First-principles data

Task: estimate the G0W0@r2SCAN result for K2Se2O7 (C2/c, No. 15) (start: r²SCAN).
Answer: lowest direct r2SCAN+G0W0 bandgap 7.34 eV and energy difference between the lowest direct and fundamental quasiparticle gaps (G₀W₀, r²SCAN starting point) 0.08 eV

Task: estimate the G0W0@r2SCAN result for AlWO4 (P21/m).
Answer: lowest direct r2SCAN+G0W0 bandgap 3.13 eV and energy difference between the lowest direct and fundamental quasiparticle gaps (G₀W₀, r²SCAN starting point) 0.00 eV

Task: estimate the G0W0@r2SCAN result for TmScS3 (R3c) (remark: 4f levels left out).
Answer: lowest direct r2SCAN+G0W0 bandgap 3.72 eV and energy difference between the lowest direct and fundamental quasiparticle gaps (G₀W₀, r²SCAN starting point) 0.16 eV

Q: What does G0W0@r2SCAN give for Ga4CdSrO8 (Imm2, No. 44)?
A: The lowest direct r2SCAN+G0W0 bandgap is 4.75 eV and the energy difference between the lowest direct and fundamental quasiparticle gaps (G₀W₀, r²SCAN starting point) is 0.08 eV.

Task: estimate the G0W0@r2SCAN result for CsPO3 (Pnma) (start: r²SCAN).
Answer: lowest direct r2SCAN+G0W0 bandgap 8.49 eV and energy difference between the lowest direct and fundamental quasiparticle gaps (G₀W₀, r²SCAN starting point) 0.06 eV

Task: estimate the G0W0@r2SCAN result for ordered Sn0.125Ge0.875P2 (Pm, No. 6).
Answer: lowest direct r2SCAN+G0W0 bandgap 1.82 eV and energy difference between the lowest direct and fundamental quasiparticle gaps (G₀W₀, r²SCAN starting point) 0.00 eV

Task: estimate the G0W0@r2SCAN result for Zr2Li7O9 (Cm, No. 8).
Answer: lowest direct r2SCAN+G0W0 bandgap 6.03 eV and energy difference between the lowest direct and fundamental quasiparticle gaps (G₀W₀, r²SCAN starting point) 0.34 eV

Q: What does G0W0@r2SCAN give for Rb3AsTeS3 (Pnma, No. 62) (start: r²SCAN)?
A: The lowest direct r2SCAN+G0W0 bandgap is 3.81 eV and the energy difference between the lowest direct and fundamental quasiparticle gaps (G₀W₀, r²SCAN starting point) is 0.00 eV.

Task: estimate the G0W0@r2SCAN result for ReSi18N30H11 (P1, No. 1) (start: r²SCAN).
Answer: lowest direct r2SCAN+G0W0 bandgap 2.45 eV

Task: estimate the G0W0@r2SCAN result for MoNa3O5 (I4/mmm, No. 139).
Answer: lowest direct r2SCAN+G0W0 bandgap 5.34 eV and energy difference between the lowest direct and fundamental quasiparticle gaps (G₀W₀, r²SCAN starting point) 0.00 eV

Q: What does G0W0@r2SCAN give for Pt2AgS3 (C2/m, No. 12)?
A: The lowest direct r2SCAN+G0W0 bandgap is 0.65 eV and the energy difference between the lowest direct and fundamental quasiparticle gaps (G₀W₀, r²SCAN starting point) is 0.15 eV.

Q: What does G0W0@r2SCAN give for RbLiN2O6 (I-42d, No. 122)?
A: The lowest direct r2SCAN+G0W0 bandgap is 8.15 eV and the energy difference between the lowest direct and fundamental quasiparticle gaps (G₀W₀, r²SCAN starting point) is 0.00 eV.

Task: estimate the G0W0@r2SCAN result for SrGa2GeSiO8 (C2/c).
Answer: lowest direct r2SCAN+G0W0 bandgap 6.68 eV and energy difference between the lowest direct and fundamental quasiparticle gaps (G₀W₀, r²SCAN starting point) 0.03 eV

Task: estimate the G0W0@r2SCAN result for Rb6As2TeSe3S4 (P21/m, No. 11).
Answer: lowest direct r2SCAN+G0W0 bandgap 3.56 eV and energy difference between the lowest direct and fundamental quasiparticle gaps (G₀W₀, r²SCAN starting point) 0.03 eV

Q: What does G0W0@r2SCAN give for BaCsSi2NH6F22 (P1, No. 1) (start: r²SCAN)?
A: The lowest direct r2SCAN+G0W0 bandgap is 10.80 eV and the energy difference between the lowest direct and fundamental quasiparticle gaps (G₀W₀, r²SCAN starting point) is 0.00 eV.

Task: estimate the G0W0@r2SCAN result for Tm2S3 (C2/m, No. 12) (remark: 4f levels left out).
Answer: lowest direct r2SCAN+G0W0 bandgap 3.58 eV and energy difference between the lowest direct and fundamental quasiparticle gaps (G₀W₀, r²SCAN starting point) 0.32 eV